DFT results

- CaSO4·2H2O (C2/c, #15): r²SCAN+rVV10 mean Bader effective charge QB of Ca 1.68 e, mean Bader effective charge QB of H 0.63 e, mean Bader effective charge QB of S 4.09 e, mean Bader effective charge QB of O -1.38 e
- Y6As5Se (C2/m): r2SCAN meta-GGA mean imaginary part of the interband dielectric function from 800 to 2500 nm 0.17
- RbLi2AgBr4 (I-42m): r²SCAN+rVV10 shifted to the HSE06 gap E_onset (direct absorption, α = 1/μm) 4.48 eV, calculated optical absorption onset relative to Eg 0.06 eV, E_onset (direct absorption, α = 10/μm) 5.54 eV, 589 nm absorption coefficient due to k-conserving transitions 0.00 per μm, theoretical maximum power conversion efficiency of a 0.5 μm thick solar cell from direct absorption 0.0 %
- F5 K2 Ni1 (P4/mmm, #123): r²SCAN+U c-axis hole mass mh,c 0.63 m_0